Calculated properties

crystal & space group & theory & remark & formation energy [eV per atom] \\
\hline
ScPdCoGa & #216 & SevenNet-0 (machine-learned potential) & not the ground state & -0.6 \\